Calculated properties

α-cristobalite SiO2(101) with 4.9 single silanols per nm², band of the symmetric Si-Cl stretch of Cl bonded to Si (one mode per cell) at the reacting site after the step O-SiMe3* + Si2Cl6 → O-Si(SiCl3)Cl2* + SiMe3Cl (earlier: SiMe3(NMe2) binds at O-H and loses NMe2 as HNMe2; SiCl3 = trichlorosilyl), 1.6 nm² cell | PBEsol (remark: the product may have lower forms) | average interatomic distance in the bonds that stretch 2.054 Å
pristine (001) facet of m-HfO2, surface Hf atom (bonded to 6 O; 0.9 Å below the adsorbate-free surface's top heavy atom) beside reacted AlMe2(OiPr) (split into C4H10AlO (on Hf and O) and CH3 (on Hf)), at a coverage of 0.95/nm² | r2SCAN+rVV10 (remark: the surface is metastable, as it has a lower form; other products may be lower) | shortest Hf–O bond length 1.98 Å | largest bonded Hf–O distance 2.26 Å
As• defect bonded to one each of Al, Ga and In near the Al2O3/In0.5Ga0.5As(001) (As-terminated) interface, 1.0 Å into the In0.5Ga0.5As from interface 2, the lower As-terminated (001) face of In0.5Ga0.5As against Al2O3, total charge 0, reaction: As• + H2O → As-OH + H | HISS (remark: one path at one site in one model; the dangling bond's spin starts on another atom; the released atom ends up bonded, not free; an end point may not be fully relaxed; the path dips below its start; not checked against measurements) | EFS − EIS 0.87 eV
SrTiO3 with an amorphous structure, reaction Sr-O + H2 → Sr-H + H-O of one molecule with one Sr-O bond, at one typical 2.59 Å bond of the attacked SrO7 unit, leaving-group O attached to 1 Ti and 3 Sr, its other bonds at 89°, 97° and 110° to this one | r2SCAN on r2SCAN+rVV10 geometries (remark: not checked against measurements; a learned potential made the glass; other bonds change too; the search is unsure in glasses with a metal) | E(pre-reaction complex) − E(empty glass) − E(free molecule) 0.58 eV